DFT results

At the r2SCAN meta-GGA level, Y8PtCu2 (space group C2/m) (remark: metallic, and in good metals electrons carry most of the heat) shows a bulk over shear modulus of 2.69, a longitudinal sound speed of 3.73 km/s, a transverse sound speed of 1.86 km/s, a mean sound speed of 2.09 km/s, a Debye temperature of 209 K and a minimum lattice thermal conductivity of 0.47 W/(m K).
According to r²SCAN+rVV10, RbCdScSe3 (space group P21/m) has an electron density of states mass of 2.2 m_e, an effective density of conduction states at 300 K of 8.1e+19 per cm³, a distance to the next conduction band of 0.19 eV, a hole mass of 1.0 m_e, a hole density of states mass of 1.8 m_e and an effective density of valence states at 300 K of 6.1e+19 per cm³.
At the r²SCAN+rVV10 level, triclinic C16H14CuI2N2O5 (space group P-1) shows an electrons per atom (filled shells, N 2p) of 3.6, a band centre from the valence band top (filled shells, N 2p) of -5.23 eV, an electrons per atom (filled shells, H 1s) of 0.6, a band centre from the valence band top (filled shells, H 1s) of -6.13 eV, an electrons per atom (filled shells, Cu 3d) of 9.3 and a band centre from the valence band top (filled shells, Cu 3d) of -1.89 eV.
At the r2SCAN meta-GGA level, SrO2 (space group Immm) shows an electron mass (along b) of 0.35 m_e, an electron mass (along a) of 0.75 m_e and an electron mass (along c) of 5.1 m_e.
At the r²SCAN+rVV10 level, monoclinic Sr5CaSb4 (space group C2/m) shows a mean Bader basin volume (Sr) of 23.0 Å³, a mean Bader basin volume (Ca) of 17.9 Å³ and a mean Bader basin volume (Sb) of 61.3 Å³.
At the r2SCAN meta-GGA level, tetragonal NbCo2Cu (space group P4/mmm) shows a largest spin moment within a sphere of 0.84 μB.
According to r2SCAN meta-GGA, tetragonal CeRu2Si2 (space group I4/mmm) has a formation energy of -0.9 eV/atom.
At the r2SCAN meta-GGA level, tetragonal Tm5Ir3 (space group P4/ncc) shows a states at the Fermi level per eV per atom of its element (Tm 5d) of 0.59 and a states at the Fermi level per eV per atom of its element (Ir 5d) of 0.18.
According to r²SCAN+rVV10, Tl2SiSeS2 (space group P-1) has an electrons per atom (filled shells, Tl 6s) of 1.9, a band centre from the valence band top (filled shells, Tl 6s) of -4.20 eV, an electrons per atom (filled shells, Tl 6p) of 0.9, an electrons per atom (filled shells, Si 3p) of 2.2, an electrons per atom (filled shells, Se 4p) of 4.5 and a band centre from the valence band top (filled shells, Se 4p) of -1.92 eV.
At the HSE06 hybrid DFT level, monoclinic Sm2TbYN4 (space group P2/m) (remark: 4f levels left out) shows a calculated band gap of 0.8 eV.
At the r²SCAN+rVV10 level, monoclinic Na2SrPuBr8 (space group P2/m) shows an electron mass (at 20° from the normal to the bc plane) of 6.7 m_e and an electron mass (at 20° from c) of 36 m_e.
According to r2SCAN meta-GGA, rhombohedral Zr2Rh3Si (space group R-3m) has a permittivity at 633 nm (ε1) of -1.8 and a permittivity at 633 nm (ε2) of 30.
According to HSE06 hybrid DFT, monoclinic K2MgPt2O6 (space group C2/m) has a calculated band gap of 3.7 eV.
According to r²SCAN+rVV10, monoclinic Cs2SiB4S9 (space group C2) has a mean Bader charge (Cs) of 0.86 e, a mean Bader charge (Si) of 2.67 e, a mean Bader charge (B) of 1.71 e and a mean Bader charge (S) of -1.25 e.
According to r²SCAN+rVV10, orthorhombic Sr2MgBiSb (space group Cmc2_1) has a shear modulus of 20.1 GPa, a Young's modulus of 50.0 GPa, a Poisson ratio of 0.24, a density of 5.14 g/cm³, a hydrostatic bulk modulus of 29.8 GPa and a universal anisotropy index of 1.3.
According to r2SCAN meta-GGA, Ba3BiO6 (space group R-3) has a plasma frequency of 0.78 eV, a rms Fermi velocity of 0.83 ×10⁵ m/s, a resistivity times mean free path of 75.2 ×10⁻¹⁶ Ω m², a lowest plasma frequency of 0.69 eV, a highest plasma frequency of 0.82 eV and a resistivity times mean free path along best axis of 69.6 ×10⁻¹⁶ Ω m².
At the r²SCAN+rVV10 level, triclinic HgAuF5 (space group P-1) shows a volume of 13 Å³/atom.
At the r2SCAN meta-GGA level, triclinic Ce2Rh2Ga (space group P-1) shows a density of 9.02 g/cm³.
According to r2SCAN meta-GGA, orthorhombic ScMg5Ga6 (space group Immm) has a colour CIELAB (L*) of 88, a colour CIELAB (a*) of 2, a colour CIELAB (b*) of 3 and a colour CIELAB (C*) of 4.
At the r2SCAN meta-GGA level, monoclinic Y3AuIn3 (space group C2/m) shows a nearest neighbours (Au–In) of 2.73 Å, a nearest neighbours (In–In) of 2.87 Å, a nearest neighbours (Y–In) of 3.13 Å and a nearest neighbours (Y–Au) of 3.15 Å.
According to r2SCAN meta-GGA, tetragonal Ti2IrIn (space group P4/mmm) has an electrons per atom (filled shells, Ti 3d) of 2.9, a band centre from the Fermi level (filled shells, Ti 3d) of -1.92 eV, an electrons per atom (filled shells, Ir 5d) of 7.9, a band centre from the Fermi level (filled shells, Ir 5d) of -3.50 eV, an electrons per atom (filled shells, In 5s) of 1.1 and a band centre from the Fermi level (filled shells, In 5s) of -6.26 eV.
According to r²SCAN+rVV10, trigonal K3ICl2 (space group P-3m1) has a hole mass (in the ab plane) of 1.6 m_e.
At the r2SCAN meta-GGA level, TaRu3 (space group Pm-3m) shows an electrons per atom (filled shells, Ta 5d) of 3.8, a band centre from the Fermi level (filled shells, Ta 5d) of -2.87 eV, an electrons per atom (filled shells, Ru 4d) of 7.2 and a band centre from the Fermi level (filled shells, Ru 4d) of -2.66 eV.
According to r2SCAN meta-GGA, orthorhombic K3PuSi2O7 (space group Cmcm) has a sizes of spin moments (with spin-orbit coupling, Pu) of 4.27 μB and a net spin moment (with spin-orbit coupling) of 4.86 μB per formula unit.